CsAu (caesium auride) in Cmcm; DFT-r2SCAN; electron density of states mass 0.65 m_e; effective density of conduction states at 300 K 1.3e+19 per cm³; distance to the next conduction band 1.12 eV; hole mass 0.38 m_e; hole density of states mass 0.55 m_e; effective density of valence states at 300 K 1e+19 per cm³
In2PaBr4Cl2 in C2/m; r2SCAN+rVV10; electron density of states mass 5.0 m_e; effective density of conduction states at 300 K 2.8e+20 per cm³; distance to the next conduction band of its spin 0.02 eV; distance to the conduction bottom of the other spin 0.40 eV; hole density of states mass 14 m_e; effective density of valence states at 300 K 1.3e+21 per cm³
Ge7Si9 in P1; DFT-r2SCAN; electron density of states mass 0.69 m_e; effective density of conduction states at 300 K 1.4e+19 per cm³; distance to the next conduction band 0.02 eV; hole mass 0.29 m_e; hole density of states mass 0.68 m_e; effective density of valence states at 300 K 1.4e+19 per cm³
CsGa(SeO4)2 in P-3; DFT-r2SCAN; electron density of states mass 0.63 m_e; effective density of conduction states at 300 K 1.2e+19 per cm³; distance to the next conduction band 1.19 eV; hole mass 4.4 m_e; hole density of states mass 6.6 m_e; effective density of valence states at 300 K 4.3e+20 per cm³
double perovskite Ba2ScNbO6 in Fm-3m; DFT-r2SCAN; electron density of states mass 3.1 m_e; effective density of conduction states at 300 K 1.4e+20 per cm³; distance to the next conduction band 0.00 eV; hole mass 2.1 m_e; hole density of states mass 7.0 m_e; effective density of valence states at 300 K 4.6e+20 per cm³
BaGa2PaBr8 in P2/m; r2SCAN+rVV10; electron density of states mass 7.8 m_e; effective density of conduction states at 300 K 5.5e+20 per cm³; distance to the next conduction band of its spin 0.00 eV; distance to the conduction bottom of the other spin 0.47 eV; hole density of states mass 18 m_e; effective density of valence states at 300 K 1.9e+21 per cm³
Ac3BiSn4O14 in R-3m; DFT-r2SCAN; electron density of states mass 0.45 m_e; effective density of conduction states at 300 K 7.7e+18 per cm³; distance to the next conduction band 1.53 eV; hole mass 3.0 m_e; hole density of states mass 10 m_e; effective density of valence states at 300 K 7.9e+20 per cm³
half-Heusler HfCoBi in F-43m; DFT-r2SCAN; electron density of states mass 3.7 m_e; effective density of conduction states at 300 K 1.8e+20 per cm³; distance to the next conduction band 1.20 eV; hole mass 0.69 m_e; hole density of states mass 2.2 m_e; effective density of valence states at 300 K 8e+19 per cm³
Mn(AsF6)2 (manganese(II) hexafluoroarsenate) in I-42d; r2SCAN+U; electron density of states mass 0.91 m_e; effective density of conduction states at 300 K 2.2e+19 per cm³; distance to the next conduction band of its spin 0.71 eV; hole density of states mass 20 m_e; effective density of valence states at 300 K 2.2e+21 per cm³; distance to the next valence band of its spin 0.32 eV
Cs2PaI5Cl in I4mm; r2SCAN+rVV10; electron density of states mass 16 m_e; effective density of conduction states at 300 K 1.6e+21 per cm³; distance to the next conduction band of its spin 0.00 eV; hole density of states mass 20 m_e; effective density of valence states at 300 K 2.3e+21 per cm³; distance to the next valence band of its spin 1.49 eV
RbRhSe2 in R-3m; DFT-r2SCAN; electron density of states mass 1.2 m_e; effective density of conduction states at 300 K 3.4e+19 per cm³; distance to the next conduction band 1.03 eV; hole mass 1.2 m_e; hole density of states mass 5.0 m_e; effective density of valence states at 300 K 2.8e+20 per cm³
C12H14N4O3 in P-1; r2SCAN+rVV10; electron density of states mass 8.3 m_e; effective density of conduction states at 300 K 6e+20 per cm³; distance to the next conduction band 0.02 eV; hole mass 19 m_e; hole density of states mass 12 m_e; effective density of valence states at 300 K 1e+21 per cm³
K2Y2HfSe6 in C2/m; r2SCAN+rVV10; electron density of states mass 0.99 m_e; effective density of conduction states at 300 K 2.5e+19 per cm³; distance to the next conduction band 0.34 eV; hole mass 0.66 m_e; hole density of states mass 1.3 m_e; effective density of valence states at 300 K 3.7e+19 per cm³
Li3TaO4 (trilithium tantalate) in P2/c; DFT-r2SCAN; electron density of states mass 1.7 m_e; effective density of conduction states at 300 K 5.7e+19 per cm³; distance to the next conduction band 0.00 eV; hole mass 2.8 m_e; hole density of states mass 7.0 m_e; effective density of valence states at 300 K 4.6e+20 per cm³
VRhSn in F-43m; DFT-r2SCAN; electron density of states mass 1.1 m_e; effective density of conduction states at 300 K 3e+19 per cm³; distance to the next conduction band 0.51 eV; hole mass 1.3 m_e; hole density of states mass 7.1 m_e; effective density of valence states at 300 K 4.7e+20 per cm³
Ba3ZnTiWO9 in P6_3mc; DFT-r2SCAN; electron density of states mass 1.6 m_e; effective density of conduction states at 300 K 5e+19 per cm³; distance to the next conduction band 0.13 eV; hole mass 2.9 m_e; hole density of states mass 6.8 m_e; effective density of valence states at 300 K 4.5e+20 per cm³
RbCuCdO2 in P2/c; DFT-r2SCAN; electron density of states mass 1.0 m_e; effective density of conduction states at 300 K 2.5e+19 per cm³; distance to the next conduction band 1.48 eV; hole mass 2.4 m_e; hole density of states mass 2.7 m_e; effective density of valence states at 300 K 1.1e+20 per cm³
SrAl2SiS6 in C2/c; r2SCAN+rVV10; electron density of states mass 1.2 m_e; effective density of conduction states at 300 K 3.4e+19 per cm³; distance to the next conduction band 0.47 eV; hole mass 1.1 m_e; hole density of states mass 1.3 m_e; effective density of valence states at 300 K 3.6e+19 per cm³
Bi2Ge3Te6 in R-3m; r2SCAN+rVV10; electron density of states mass 1.2 m_e; effective density of conduction states at 300 K 3.4e+19 per cm³; distance to the next conduction band 0.00 eV; hole mass 0.20 m_e; hole density of states mass 0.35 m_e; effective density of valence states at 300 K 5.3e+18 per cm³
C16H8S3 in Pmn2_1; r2SCAN+rVV10; electron density of states mass 6.2 m_e; effective density of conduction states at 300 K 3.9e+20 per cm³; distance to the next conduction band 0.00 eV; hole mass 2.6 m_e; hole density of states mass 3.8 m_e; effective density of valence states at 300 K 1.8e+20 per cm³
CeRh2O5 in Pnma; DFT-r2SCAN; electron density of states mass 24 m_e; effective density of conduction states at 300 K 3e+21 per cm³; distance to the next conduction band 0.00 eV; hole mass 5.1 m_e; hole density of states mass 10 m_e; effective density of valence states at 300 K 8.5e+20 per cm³
C8H24Cl2CuN4O8 in P-1; r2SCAN+rVV10; electron density of states mass 10 m_e; effective density of conduction states at 300 K 7.9e+20 per cm³; distance to the next conduction band of its spin 3.05 eV; distance to the conduction bottom of the other spin 3.09 eV; hole mass 25 m_e; hole density of states mass 9.4 m_e
KSrScBr6 in P-31c; r2SCAN+rVV10; electron density of states mass 25 m_e; effective density of conduction states at 300 K 3.2e+21 per cm³; distance to the next conduction band 0.00 eV; hole mass 3.6 m_e; hole density of states mass 7.1 m_e; effective density of valence states at 300 K 4.7e+20 per cm³
RaGeN2 in Cmce; DFT-r2SCAN; electron density of states mass 0.25 m_e; effective density of conduction states at 300 K 3.2e+18 per cm³; distance to the next conduction band 1.17 eV; hole mass 1.6 m_e; hole density of states mass 4.1 m_e; effective density of valence states at 300 K 2.1e+20 per cm³